Relaxed structures from a DFT study of these cases:
- a 2-atom Re cluster on bare C54-TiSi2(001)
- a single Re adatom on bare C54-TiSi2(001)
- a 3-atom Re cluster on bare C54-TiSi2(001)
- a 4-atom Re cluster on bare C54-TiSi2(001)
- a 5-atom Re cluster on bare C54-TiSi2(001)
- a 6-atom Re cluster on bare C54-TiSi2(001)

They can include metastable forms and reference structures, such as a clean host or a free molecule. Learned potentials proposed many of the starting structures, and made any amorphous part.

A slab (Re5Si64Ti32), relaxed in r2SCAN+rVV10 with the first 48 atoms held:
101
Lattice="12.5473 0 0 -1.763 12.492 0 0 0 25" pbc="T T F"
Si 4.962 0.254 2
Ti 2.242 0.781 2
Si 12.07 1.307 2
Si 9.447 1.816 2
Ti 6.727 2.342 2
Si 4.008 2.869 2
Si 1.384 3.377 2
Ti 11.212 3.904 2
Si 8.493 4.43 2
Si 5.869 4.938 2
Ti 3.15 5.465 2
Si 0.43 5.992 2
Si 10.354 6.5 2
Ti 7.634 7.027 2
Si 4.915 7.553 2
Si 2.292 8.062 2
Ti -0.428 8.588 2
Si 9.4 9.115 2
Si 6.776 9.623 2
Ti 4.057 10.15 2
Si 1.338 10.676 2
Si -1.286 11.184 2
Ti 8.542 11.711 2
Si 5.822 12.238 2
Ti 0 0 4.127
Si 9.828 0.527 4.127
Si 7.204 1.035 4.127
Ti 4.485 1.562 4.127
Si 1.765 2.088 4.127
Si 11.689 2.596 4.127
Ti 8.97 3.123 4.127
Si 6.25 3.65 4.127
Si 3.627 4.158 4.127
Ti 0.907 4.684 4.127
Si 10.735 5.211 4.127
Si 8.111 5.719 4.127
Ti 5.392 6.246 4.127
Si 2.673 6.773 4.127
Si 0.049 7.281 4.127
Ti 9.877 7.807 4.127
Si 7.158 8.334 4.127
Si 4.534 8.842 4.127
Ti 1.814 9.369 4.127
Si -0.905 9.896 4.127
Si 9.019 10.404 4.127
Ti 6.299 10.93 4.127
Si 3.58 11.457 4.127
Si 0.956 11.965 4.127
Si 8.05 2.116 6.196
Ti 11.645 6.258 6.246
Ti 3.603 7.821 6.238
Ti 8.057 9.359 6.194
Si 5.303 9.893 6.238
Si 7.249 11.905 6.184
Si 3.614 0.499 6.303
Si 0.949 1.011 6.278
Ti 10.827 1.552 6.315
Si 5.308 2.633 6.305
Ti 2.643 3.168 6.302
Si -0.062 3.71 6.264
Si 9.852 4.15 6.334
Si 4.429 5.259 6.288
Si 1.806 5.774 6.256
Si 6.302 7.296 6.259
Si 0.871 8.328 6.252
Si 10.885 8.788 6.28
Si 2.775 10.387 6.337
Ti 0.051 10.925 6.297
Si 9.951 11.312 6.32
Ti 6.307 0.035 6.439
Ti 7.162 4.689 6.392
Si 8.929 6.851 6.36
Ti 8.883 0.853 8.175
Re 8.384 10.879 8.247
Si 2.972 1.671 8.327
Re 6.776 2.396 8.283
Si 5.923 11.061 8.258
Ti 0.411 2.377 8.352
Si 2.029 4.608 8.359
Si -0.503 4.945 8.409
Ti 9.313 5.472 8.443
Si 3.963 6.557 8.412
Ti 1.247 7.055 8.414
Si 11.057 7.459 8.424
Ti 5.87 8.61 8.406
Si 0.768 9.568 8.368
Si -0.479 12.396 8.45
Si 10.403 3.031 8.518
Ti 4.744 3.973 8.477
Si 6.506 6.185 8.461
Si 8.632 8.332 8.494
Si 3.134 9.011 8.454
Ti 10.815 10.131 8.526
Ti 2.337 11.716 8.506
Si 11.449 0.287 9.141
Re 6.646 0.182 9.653
Si 4.791 1.67 9.735
Si 7.151 4.387 9.688
Re 8.634 2.467 10.037
Si 4.407 10.306 9.953
Re 9.004 0.052 10.387

A slab (Re5Si64Ti32, net moment 1.3 μB), relaxed in r2SCAN+rVV10 with the first 48 atoms held:
101
Lattice="12.5473 0 0 -1.763 12.492 0 0 0 25" pbc="T T F"
Si 4.962 0.254 2
Ti 2.242 0.781 2
Si 12.07 1.307 2
Si 9.447 1.816 2
Ti 6.727 2.342 2
Si 4.008 2.869 2
Si 1.384 3.377 2
Ti 11.212 3.904 2
Si 8.493 4.43 2
Si 5.869 4.938 2
Ti 3.15 5.465 2
Si 0.43 5.992 2
Si 10.354 6.5 2
Ti 7.634 7.027 2
Si 4.915 7.553 2
Si 2.292 8.062 2
Ti -0.428 8.588 2
Si 9.4 9.115 2
Si 6.776 9.623 2
Ti 4.057 10.15 2
Si 1.338 10.676 2
Si -1.286 11.184 2
Ti 8.542 11.711 2
Si 5.822 12.238 2
Ti 0 0 4.127
Si 9.828 0.527 4.127
Si 7.204 1.035 4.127
Ti 4.485 1.562 4.127
Si 1.765 2.088 4.127
Si 11.689 2.596 4.127
Ti 8.97 3.123 4.127
Si 6.25 3.65 4.127
Si 3.627 4.158 4.127
Ti 0.907 4.684 4.127
Si 10.735 5.211 4.127
Si 8.111 5.719 4.127
Ti 5.392 6.246 4.127
Si 2.673 6.773 4.127
Si 0.049 7.281 4.127
Ti 9.877 7.807 4.127
Si 7.158 8.334 4.127
Si 4.534 8.842 4.127
Ti 1.814 9.369 4.127
Si -0.905 9.896 4.127
Si 9.019 10.404 4.127
Ti 6.299 10.93 4.127
Si 3.58 11.457 4.127
Si 0.956 11.965 4.127
Si 5.466 2.548 6.212
Si 4.447 5.233 6.155
Ti 11.664 6.237 6.245
Si 6.33 7.272 6.217
Ti 3.58 7.832 6.249
Si 5.343 9.915 6.242
Si 3.571 0.551 6.333
Si 0.927 1.058 6.255
Ti 10.755 1.567 6.345
Ti 2.724 3.091 6.325
Si -0.048 3.667 6.279
Si 9.9 4.197 6.268
Ti 7.218 4.668 6.267
Si 1.836 5.643 6.345
Si 8.949 6.831 6.341
Si 0.901 8.268 6.271
Si 10.844 8.801 6.287
Ti 8.091 9.363 6.301
Si 2.771 10.375 6.318
Ti 0.051 10.899 6.349
Si 9.873 11.436 6.256
Si 7.234 11.951 6.298
Ti 4.542 12.47 6.276
Si 8.002 2.115 6.358
Ti 4.911 3.991 8.248
Si 6.793 5.939 8.321
Si 4.034 6.58 8.251
Ti 5.885 8.555 8.329
Si 11.319 0.063 8.359
Ti 8.524 0.779 8.427
Ti 0.348 2.339 8.401
Si 10.127 3.059 8.386
Si -0.426 4.925 8.382
Si 11.215 7.542 8.405
Si 0.631 9.373 8.379
Ti 10.457 10.153 8.402
Si 7.671 10.736 8.426
Si 5.005 11.016 8.445
Ti 2.173 11.627 8.416
Si -0.432 12.47 8.37
Si 3.461 1.794 8.549
Ti 9.405 5.528 8.451
Ti 1.424 6.931 8.473
Si 2.149 4.258 8.613
Si 5.936 0.676 8.659
Si 7.586 3.407 8.681
Si 8.668 8.246 8.652
Si 3.211 9.108 8.742
Re 5.697 2.603 9.985
Re 3.81 5.263 10.179
Re 7.003 7.305 10.226
Re 4.561 7.618 10.36
Re 6.199 4.946 10.48

A slab (Re5Si64Ti32, net moment 0.1 μB), relaxed in r2SCAN+rVV10 with the first 48 atoms held:
101
Lattice="12.5473 0 0 -1.763 12.492 0 0 0 25" pbc="T T F"
Si 4.962 0.254 2
Ti 2.242 0.781 2
Si 12.07 1.307 2
Si 9.447 1.816 2
Ti 6.727 2.342 2
Si 4.008 2.869 2
Si 1.384 3.377 2
Ti 11.212 3.904 2
Si 8.493 4.43 2
Si 5.869 4.938 2
Ti 3.15 5.465 2
Si 0.43 5.992 2
Si 10.354 6.5 2
Ti 7.634 7.027 2
Si 4.915 7.553 2
Si 2.292 8.062 2
Ti -0.428 8.588 2
Si 9.4 9.115 2
Si 6.776 9.623 2
Ti 4.057 10.15 2
Si 1.338 10.676 2
Si -1.286 11.184 2
Ti 8.542 11.711 2
Si 5.822 12.238 2
Ti 0 0 4.127
Si 9.828 0.527 4.127
Si 7.204 1.035 4.127
Ti 4.485 1.562 4.127
Si 1.765 2.088 4.127
Si 11.689 2.596 4.127
Ti 8.97 3.123 4.127
Si 6.25 3.65 4.127
Si 3.627 4.158 4.127
Ti 0.907 4.684 4.127
Si 10.735 5.211 4.127
Si 8.111 5.719 4.127
Ti 5.392 6.246 4.127
Si 2.673 6.773 4.127
Si 0.049 7.281 4.127
Ti 9.877 7.807 4.127
Si 7.158 8.334 4.127
Si 4.534 8.842 4.127
Ti 1.814 9.369 4.127
Si -0.905 9.896 4.127
Si 9.019 10.404 4.127
Ti 6.299 10.93 4.127
Si 3.58 11.457 4.127
Si 0.956 11.965 4.127
Si 8.045 2.085 6.249
Si 5.446 2.572 6.25
Ti 2.696 3.123 6.185
Si -0.054 3.674 6.25
Si 9.894 4.161 6.249
Si 6.312 7.329 6.247
Si 9.864 11.408 6.247
Ti 6.271 0.044 6.327
Si 3.577 0.478 6.263
Si 0.941 0.988 6.264
Ti 10.77 1.545 6.342
Ti 7.169 4.701 6.342
Si 4.451 5.258 6.264
Si 1.815 5.768 6.263
Ti 11.668 6.202 6.327
Si 8.948 6.781 6.251
Si 0.909 8.318 6.326
Si 10.834 8.782 6.271
Ti 8.088 9.369 6.274
Si 5.343 9.956 6.271
Si 2.72 10.42 6.326
Si 7.228 11.957 6.251
Ti 3.62 7.824 6.351
Ti 0.009 10.913 6.35
Si 3.178 1.827 8.19
Si 2.213 4.419 8.19
Ti 8.624 0.79 8.373
Ti 0.496 2.362 8.358
Si 10.22 3.074 8.369
Si 7.72 3.172 8.369
Ti 4.896 3.884 8.358
Ti 9.316 5.456 8.374
Si 6.651 6.248 8.366
Si 11.133 7.536 8.41
Si 8.574 7.967 8.361
Ti 5.868 8.678 8.389
Si 3.097 9.25 8.446
Si 0.532 9.488 8.446
Ti 10.308 10.06 8.389
Si 7.602 10.771 8.361
Si 5.044 11.202 8.41
Si 9.525 12.489 8.366
Ti 1.393 6.916 8.491
Ti 2.238 11.822 8.491
Si 4.158 6.633 8.689
Si -0.528 12.103 8.689
Si 6.051 1.234 8.784
Si -0.658 5.013 8.782
Re 1.985 1.399 10.185
Re 4.333 2.242 10.223
Re 1.057 4.004 10.222
Re 3.406 4.846 10.185
Re 2.696 3.123 11.86

A slab (Re5Si64Ti32), relaxed in r2SCAN+rVV10 with the first 48 atoms held:
101
Lattice="12.5473 0 0 -1.763 12.492 0 0 0 25" pbc="T T F"
Si 4.962 0.254 2
Ti 2.242 0.781 2
Si 12.07 1.307 2
Si 9.447 1.816 2
Ti 6.727 2.342 2
Si 4.008 2.869 2
Si 1.384 3.377 2
Ti 11.212 3.904 2
Si 8.493 4.43 2
Si 5.869 4.938 2
Ti 3.15 5.465 2
Si 0.43 5.992 2
Si 10.354 6.5 2
Ti 7.634 7.027 2
Si 4.915 7.553 2
Si 2.292 8.062 2
Ti -0.428 8.588 2
Si 9.4 9.115 2
Si 6.776 9.623 2
Ti 4.057 10.15 2
Si 1.338 10.676 2
Si -1.286 11.184 2
Ti 8.542 11.711 2
Si 5.822 12.238 2
Ti 0 0 4.127
Si 9.828 0.527 4.127
Si 7.204 1.035 4.127
Ti 4.485 1.562 4.127
Si 1.765 2.088 4.127
Si 11.689 2.596 4.127
Ti 8.97 3.123 4.127
Si 6.25 3.65 4.127
Si 3.627 4.158 4.127
Ti 0.907 4.684 4.127
Si 10.735 5.211 4.127
Si 8.111 5.719 4.127
Ti 5.392 6.246 4.127
Si 2.673 6.773 4.127
Si 0.049 7.281 4.127
Ti 9.877 7.807 4.127
Si 7.158 8.334 4.127
Si 4.534 8.842 4.127
Ti 1.814 9.369 4.127
Si -0.905 9.896 4.127
Si 9.019 10.404 4.127
Ti 6.299 10.93 4.127
Si 3.58 11.457 4.127
Si 0.956 11.965 4.127
Si 8.06 2.111 6.196
Ti 3.6 7.823 6.237
Ti 8.05 9.366 6.19
Si 5.301 9.893 6.238
Si 7.239 11.91 6.174
Si 3.619 0.498 6.301
Si 0.956 1.009 6.281
Ti 10.826 1.537 6.323
Si 5.315 2.633 6.308
Ti 2.645 3.169 6.311
Si -0.064 3.702 6.254
Si 9.855 4.141 6.33
Si 4.43 5.263 6.292
Si 1.806 5.782 6.252
Ti 11.645 6.258 6.258
Si 6.287 7.297 6.259
Si 0.867 8.34 6.257
Si 10.893 8.785 6.277
Si 2.779 10.385 6.338
Ti 0.05 10.927 6.296
Si 9.957 11.315 6.314
Ti 6.305 0.036 6.432
Ti 7.168 4.689 6.382
Si 8.939 6.858 6.369
Ti 8.864 0.834 8.176
Re 8.399 10.912 8.216
Si 2.991 1.656 8.323
Re 6.798 2.422 8.286
Si 5.919 11.057 8.255
Ti 0.426 2.382 8.354
Si 2.042 4.638 8.353
Si -0.492 4.901 8.39
Ti 9.293 5.447 8.434
Si 6.553 6.183 8.448
Si 3.984 6.566 8.411
Ti 1.231 7.068 8.408
Si 11.02 7.467 8.423
Ti 5.869 8.608 8.403
Si 0.783 9.6 8.375
Si 10.393 3.012 8.511
Ti 4.75 3.977 8.477
Si 8.623 8.344 8.48
Si 3.139 9.009 8.464
Ti 10.824 10.13 8.531
Ti 2.377 11.726 8.505
Si -0.48 12.393 8.457
Si 11.44 0.321 9.14
Re 6.664 0.196 9.653
Si 4.81 1.685 9.731
Si 7.121 4.398 9.754
Re 8.626 2.496 10.046
Si 4.426 10.312 9.962
Re 9.02 0.107 10.41

A slab (Re5Si64Ti32, net moment 2.6 μB), relaxed in r2SCAN+rVV10 with the first 48 atoms held:
101
Lattice="12.5473 0 0 -1.763 12.492 0 0 0 25" pbc="T T F"
Si 4.962 0.254 2
Ti 2.242 0.781 2
Si 12.07 1.307 2
Si 9.447 1.816 2
Ti 6.727 2.342 2
Si 4.008 2.869 2
Si 1.384 3.377 2
Ti 11.212 3.904 2
Si 8.493 4.43 2
Si 5.869 4.938 2
Ti 3.15 5.465 2
Si 0.43 5.992 2
Si 10.354 6.5 2
Ti 7.634 7.027 2
Si 4.915 7.553 2
Si 2.292 8.062 2
Ti -0.428 8.588 2
Si 9.4 9.115 2
Si 6.776 9.623 2
Ti 4.057 10.15 2
Si 1.338 10.676 2
Si -1.286 11.184 2
Ti 8.542 11.711 2
Si 5.822 12.238 2
Ti 0 0 4.127
Si 9.828 0.527 4.127
Si 7.204 1.035 4.127
Ti 4.485 1.562 4.127
Si 1.765 2.088 4.127
Si 11.689 2.596 4.127
Ti 8.97 3.123 4.127
Si 6.25 3.65 4.127
Si 3.627 4.158 4.127
Ti 0.907 4.684 4.127
Si 10.735 5.211 4.127
Si 8.111 5.719 4.127
Ti 5.392 6.246 4.127
Si 2.673 6.773 4.127
Si 0.049 7.281 4.127
Ti 9.877 7.807 4.127
Si 7.158 8.334 4.127
Si 4.534 8.842 4.127
Ti 1.814 9.369 4.127
Si -0.905 9.896 4.127
Si 9.019 10.404 4.127
Ti 6.299 10.93 4.127
Si 3.58 11.457 4.127
Si 0.956 11.965 4.127
Ti 2.703 3.15 6.245
Si 4.482 5.189 6.247
Si 6.321 7.289 6.249
Si 10.889 8.757 6.184
Si 9.815 11.528 6.195
Ti 6.258 0.013 6.276
Si 3.528 0.578 6.275
Si 0.877 1.124 6.264
Ti 10.744 1.561 6.314
Si 8.05 2.047 6.265
Si 5.441 2.57 6.285
Si -0.045 3.675 6.308
Si 9.902 4.146 6.291
Ti 7.189 4.668 6.317
Si 1.846 5.684 6.29
Ti -0.882 6.245 6.315
Ti 3.608 7.815 6.315
Si 0.875 8.335 6.321
Ti 8.084 9.351 6.295
Si 5.337 9.938 6.272
Si 2.726 10.436 6.274
Ti 0.032 10.91 6.302
Si 7.237 11.935 6.335
Si 8.965 6.82 6.358
Ti 10.203 10.066 8.18
Si 4.154 6.329 8.347
Si -0.487 12.38 8.289
Si 5.764 1.32 8.449
Si 3.247 2.114 8.431
Si 10.246 2.952 8.439
Si 7.703 3.196 8.368
Ti 5.07 3.938 8.408
Si 2.266 4.471 8.421
Ti 9.386 5.444 8.428
Si 6.708 6.168 8.376
Ti 1.456 7.003 8.406
Ti 5.738 8.576 8.369
Si 3.131 9.294 8.396
Si 4.929 11.152 8.409
Ti 2.095 11.772 8.444
Ti 8.447 0.728 8.459
Ti 0.469 2.333 8.502
Si -0.399 4.914 8.487
Si 0.716 9.457 8.54
Si 7.443 10.613 8.479
Si 11.038 0.544 8.637
Si 8.46 8.025 8.584
Si 11.357 7.268 8.688
Re -0.792 10.69 10.02
Re 2.558 0.692 10.146
Re 9.176 11.104 10.132
Re 10.156 8.733 10.255
Re 0.153 0.554 10.465

A slab (Re5Si64Ti32, net moment 1 μB), relaxed in RPBE with the first 48 atoms held:
101
Lattice="12.5473 0 0 -1.763 12.492 0 0 0 25" pbc="T T F"
Si 4.962 0.254 2
Ti 2.242 0.781 2
Si 12.07 1.307 2
Si 9.447 1.816 2
Ti 6.727 2.342 2
Si 4.008 2.869 2
Si 1.384 3.377 2
Ti 11.212 3.904 2
Si 8.493 4.43 2
Si 5.869 4.938 2
Ti 3.15 5.465 2
Si 0.43 5.992 2
Si 10.354 6.5 2
Ti 7.634 7.027 2
Si 4.915 7.553 2
Si 2.292 8.062 2
Ti -0.428 8.588 2
Si 9.4 9.115 2
Si 6.776 9.623 2
Ti 4.057 10.15 2
Si 1.338 10.676 2
Si -1.286 11.184 2
Ti 8.542 11.711 2
Si 5.822 12.238 2
Ti 0 0 4.127
Si 9.828 0.527 4.127
Si 7.204 1.035 4.127
Ti 4.485 1.562 4.127
Si 1.765 2.088 4.127
Si 11.689 2.596 4.127
Ti 8.97 3.123 4.127
Si 6.25 3.65 4.127
Si 3.627 4.158 4.127
Ti 0.907 4.684 4.127
Si 10.735 5.211 4.127
Si 8.111 5.719 4.127
Ti 5.392 6.246 4.127
Si 2.673 6.773 4.127
Si 0.049 7.281 4.127
Ti 9.877 7.807 4.127
Si 7.158 8.334 4.127
Si 4.534 8.842 4.127
Ti 1.814 9.369 4.127
Si -0.905 9.896 4.127
Si 9.019 10.404 4.127
Ti 6.299 10.93 4.127
Si 3.58 11.457 4.127
Si 0.956 11.965 4.127
Si 10.87 8.773 6.236
Si 9.827 11.493 6.237
Ti 6.272 0.011 6.298
Si 3.525 0.584 6.325
Si 0.915 1.085 6.317
Ti 10.757 1.548 6.35
Si 8.058 2.06 6.311
Si 5.444 2.582 6.307
Ti 2.701 3.149 6.295
Si 9.913 4.141 6.331
Ti 7.194 4.67 6.331
Si 4.471 5.198 6.29
Si 1.844 5.698 6.337
Si 6.326 7.28 6.29
Ti 3.596 7.822 6.346
Ti 8.094 9.347 6.32
Si 5.333 9.928 6.307
Si 2.735 10.443 6.317
Ti 0.04 10.916 6.281
Si -0.033 3.668 6.363
Ti 11.662 6.254 6.361
Si 8.963 6.812 6.388
Si 0.873 8.349 6.356
Si 7.238 11.941 6.357
Ti 10.234 10.075 8.293
Si 7.701 3.236 8.447
Si 6.712 6.125 8.438
Si 4.132 6.353 8.415
Si -0.505 12.157 8.357
Ti 8.464 0.722 8.523
Si 5.798 1.349 8.469
Si 3.248 2.059 8.54
Si 10.254 2.926 8.507
Ti 5.065 3.936 8.483
Si 2.229 4.477 8.502
Ti 9.399 5.453 8.507
Ti 1.429 7.063 8.493
Ti 5.722 8.565 8.452
Si 3.025 9.283 8.466
Si 7.435 10.604 8.493
Si 4.896 11.136 8.467
Ti 2.162 11.808 8.519
Ti 0.482 2.276 8.606
Si -0.388 4.931 8.563
Si 8.444 8.033 8.622
Si 0.514 9.63 8.634
Si 11.071 0.5 8.71
Si 11.337 7.334 8.762
Re 2.248 0.702 10.227
Re 9.059 11.101 10.259
Re 10.071 8.738 10.386
Re -0.945 10.789 10.435
Re 12.448 0.616 10.821

A slab (Re5Si64Ti32), relaxed in PBEsol with the first 48 atoms held:
101
Lattice="12.5473 0 0 -1.763 12.492 0 0 0 25" pbc="T T F"
Si 4.962 0.254 2
Ti 2.242 0.781 2
Si 12.07 1.307 2
Si 9.447 1.816 2
Ti 6.727 2.342 2
Si 4.008 2.869 2
Si 1.384 3.377 2
Ti 11.212 3.904 2
Si 8.493 4.43 2
Si 5.869 4.938 2
Ti 3.15 5.465 2
Si 0.43 5.992 2
Si 10.354 6.5 2
Ti 7.634 7.027 2
Si 4.915 7.553 2
Si 2.292 8.062 2
Ti -0.428 8.588 2
Si 9.4 9.115 2
Si 6.776 9.623 2
Ti 4.057 10.15 2
Si 1.338 10.676 2
Si -1.286 11.184 2
Ti 8.542 11.711 2
Si 5.822 12.238 2
Ti 0 0 4.127
Si 9.828 0.527 4.127
Si 7.204 1.035 4.127
Ti 4.485 1.562 4.127
Si 1.765 2.088 4.127
Si 11.689 2.596 4.127
Ti 8.97 3.123 4.127
Si 6.25 3.65 4.127
Si 3.627 4.158 4.127
Ti 0.907 4.684 4.127
Si 10.735 5.211 4.127
Si 8.111 5.719 4.127
Ti 5.392 6.246 4.127
Si 2.673 6.773 4.127
Si 0.049 7.281 4.127
Ti 9.877 7.807 4.127
Si 7.158 8.334 4.127
Si 4.534 8.842 4.127
Ti 1.814 9.369 4.127
Si -0.905 9.896 4.127
Si 9.019 10.404 4.127
Ti 6.299 10.93 4.127
Si 3.58 11.457 4.127
Si 0.956 11.965 4.127
Si 0.87 1.127 6.249
Ti 2.703 3.153 6.238
Si 4.481 5.198 6.248
Si 10.876 8.753 6.197
Si 9.824 11.53 6.196
Ti 6.26 0.009 6.289
Si 3.541 0.568 6.275
Ti 10.742 1.566 6.301
Si 8.055 2.059 6.268
Si 5.426 2.584 6.279
Si -0.037 3.672 6.3
Si 9.888 4.155 6.281
Ti 7.183 4.674 6.295
Si 1.837 5.693 6.281
Ti 11.665 6.24 6.301
Si 8.967 6.811 6.342
Si 6.313 7.291 6.251
Ti 3.605 7.815 6.291
Si 0.89 8.325 6.3
Ti 8.09 9.354 6.296
Si 5.351 9.917 6.265
Si 2.726 10.425 6.281
Ti 0.035 10.906 6.287
Si 7.221 11.941 6.329
Ti 10.215 10.078 8.168
Si 4.131 6.383 8.334
Si -0.488 12.365 8.271
Ti 8.443 0.742 8.444
Si 5.77 1.359 8.435
Si 3.253 2.09 8.396
Si 10.25 2.951 8.426
Si 7.686 3.246 8.362
Ti 5.046 3.956 8.401
Si 2.242 4.471 8.402
Ti 9.397 5.447 8.42
Si 6.724 6.13 8.358
Ti 1.426 6.997 8.404
Ti 5.767 8.57 8.379
Si 3.12 9.223 8.395
Si 4.934 11.105 8.387
Ti 2.092 11.756 8.445
Ti 0.471 2.31 8.476
Si -0.412 4.908 8.459
Si 0.665 9.454 8.507
Si 7.474 10.627 8.469
Si 11.037 0.498 8.566
Si 11.319 7.347 8.598
Si 8.492 8.026 8.56
Re -0.775 10.703 10.035
Re 2.581 0.678 10.115
Re 9.192 11.121 10.134
Re 10.182 8.776 10.251
Re 0.147 0.569 10.388

A slab (Re5Si64Ti32), relaxed in RPBE with the first 48 atoms held:
101
Lattice="12.5473 0 0 -1.763 12.492 0 0 0 25" pbc="T T F"
Si 4.962 0.254 2
Ti 2.242 0.781 2
Si 12.07 1.307 2
Si 9.447 1.816 2
Ti 6.727 2.342 2
Si 4.008 2.869 2
Si 1.384 3.377 2
Ti 11.212 3.904 2
Si 8.493 4.43 2
Si 5.869 4.938 2
Ti 3.15 5.465 2
Si 0.43 5.992 2
Si 10.354 6.5 2
Ti 7.634 7.027 2
Si 4.915 7.553 2
Si 2.292 8.062 2
Ti -0.428 8.588 2
Si 9.4 9.115 2
Si 6.776 9.623 2
Ti 4.057 10.15 2
Si 1.338 10.676 2
Si -1.286 11.184 2
Ti 8.542 11.711 2
Si 5.822 12.238 2
Ti 0 0 4.127
Si 9.828 0.527 4.127
Si 7.204 1.035 4.127
Ti 4.485 1.562 4.127
Si 1.765 2.088 4.127
Si 11.689 2.596 4.127
Ti 8.97 3.123 4.127
Si 6.25 3.65 4.127
Si 3.627 4.158 4.127
Ti 0.907 4.684 4.127
Si 10.735 5.211 4.127
Si 8.111 5.719 4.127
Ti 5.392 6.246 4.127
Si 2.673 6.773 4.127
Si 0.049 7.281 4.127
Ti 9.877 7.807 4.127
Si 7.158 8.334 4.127
Si 4.534 8.842 4.127
Ti 1.814 9.369 4.127
Si -0.905 9.896 4.127
Si 9.019 10.404 4.127
Ti 6.299 10.93 4.127
Si 3.58 11.457 4.127
Si 0.956 11.965 4.127
Ti 2.696 3.123 6.229
Si 3.575 0.473 6.304
Si 0.945 0.986 6.3
Si 8.048 2.083 6.289
Si 5.442 2.573 6.29
Si -0.05 3.673 6.29
Si 9.891 4.162 6.289
Si 4.447 5.261 6.301
Si 1.817 5.772 6.305
Si 8.943 6.79 6.297
Si 6.315 7.327 6.288
Si 10.834 8.789 6.312
Ti 8.088 9.369 6.287
Si 5.342 9.949 6.312
Si 9.861 11.411 6.288
Si 7.234 11.948 6.297
Ti 6.272 0.041 6.359
Ti 10.774 1.542 6.363
Ti 7.165 4.703 6.363
Ti 11.667 6.205 6.359
Ti 3.616 7.818 6.376
Si 0.896 8.332 6.373
Si 2.732 10.406 6.372
Ti 0.013 10.92 6.377
Si 3.186 1.823 8.267
Si 2.207 4.422 8.268
Si 11.306 0.024 8.432
Ti 0.491 2.352 8.432
Si 10.228 3.061 8.434
Si 7.71 3.185 8.434
Ti 4.901 3.893 8.432
Si 6.634 6.222 8.432
Si 8.539 8.011 8.435
Si 7.637 10.726 8.436
Ti 8.634 0.783 8.451
Ti 9.306 5.463 8.451
Si 11.136 7.529 8.477
Ti 5.869 8.682 8.477
Si 3.104 9.206 8.529
Si 0.524 9.533 8.53
Ti 10.308 10.055 8.477
Si 5.04 11.209 8.477
Ti 1.381 6.926 8.57
Ti 2.247 11.812 8.57
Si 4.139 6.68 8.791
Si -0.51 12.057 8.793
Si 6.058 1.224 8.862
Si -0.665 5.019 8.86
Re 1.985 1.385 10.296
Re 4.348 2.246 10.336
Re 1.044 3.999 10.335
Re 3.408 4.862 10.297
Re 2.699 3.125 12.001

A slab (Re5Si64Ti32), relaxed in PBEsol with the first 48 atoms held:
101
Lattice="12.5473 0 0 -1.763 12.492 0 0 0 25" pbc="T T F"
Si 4.962 0.254 2
Ti 2.242 0.781 2
Si 12.07 1.307 2
Si 9.447 1.816 2
Ti 6.727 2.342 2
Si 4.008 2.869 2
Si 1.384 3.377 2
Ti 11.212 3.904 2
Si 8.493 4.43 2
Si 5.869 4.938 2
Ti 3.15 5.465 2
Si 0.43 5.992 2
Si 10.354 6.5 2
Ti 7.634 7.027 2
Si 4.915 7.553 2
Si 2.292 8.062 2
Ti -0.428 8.588 2
Si 9.4 9.115 2
Si 6.776 9.623 2
Ti 4.057 10.15 2
Si 1.338 10.676 2
Si -1.286 11.184 2
Ti 8.542 11.711 2
Si 5.822 12.238 2
Ti 0 0 4.127
Si 9.828 0.527 4.127
Si 7.204 1.035 4.127
Ti 4.485 1.562 4.127
Si 1.765 2.088 4.127
Si 11.689 2.596 4.127
Ti 8.97 3.123 4.127
Si 6.25 3.65 4.127
Si 3.627 4.158 4.127
Ti 0.907 4.684 4.127
Si 10.735 5.211 4.127
Si 8.111 5.719 4.127
Ti 5.392 6.246 4.127
Si 2.673 6.773 4.127
Si 0.049 7.281 4.127
Ti 9.877 7.807 4.127
Si 7.158 8.334 4.127
Si 4.534 8.842 4.127
Ti 1.814 9.369 4.127
Si -0.905 9.896 4.127
Si 9.019 10.404 4.127
Ti 6.299 10.93 4.127
Si 3.58 11.457 4.127
Si 0.956 11.965 4.127
Si 8.057 2.085 6.244
Ti 2.696 3.123 6.176
Si 9.882 4.161 6.244
Si 8.959 6.774 6.246
Si 6.306 7.321 6.246
Si 9.87 11.417 6.246
Si 7.217 11.964 6.246
Ti 6.275 0.037 6.321
Si 3.589 0.47 6.253
Si 0.934 0.987 6.263
Ti 10.769 1.548 6.327
Si 5.439 2.568 6.259
Si -0.047 3.678 6.258
Ti 7.17 4.698 6.327
Si 4.458 5.259 6.263
Si 1.802 5.776 6.253
Ti 11.664 6.209 6.321
Ti 3.621 7.82 6.337
Si 0.913 8.324 6.324
Si 10.82 8.795 6.264
Ti 8.088 9.369 6.279
Si 5.356 9.943 6.264
Si 2.715 10.414 6.324
Ti 0.008 10.918 6.337
Si 3.175 1.826 8.171
Si 2.217 4.42 8.171
Si 8.581 7.954 8.346
Si 7.596 10.784 8.346
Si 11.288 0.037 8.36
Ti 8.605 0.793 8.362
Ti 0.51 2.358 8.352
Si 10.231 3.046 8.357
Si 7.709 3.2 8.356
Ti 4.882 3.888 8.352
Ti 9.334 5.453 8.362
Si 6.652 6.209 8.36
Si 11.159 7.565 8.393
Ti 5.872 8.661 8.374
Si 3.103 9.218 8.44
Si 0.526 9.52 8.44
Ti 10.304 10.077 8.374
Si 5.018 11.173 8.393
Ti 1.391 6.916 8.486
Ti 2.238 11.822 8.486
Si 6.007 1.266 8.694
Si -0.615 4.981 8.695
Si 4.141 6.633 8.653
Si -0.512 12.106 8.653
Re 1.988 1.398 10.174
Re 4.328 2.249 10.208
Re 1.063 3.997 10.208
Re 3.405 4.848 10.174
Re 2.696 3.123 11.847
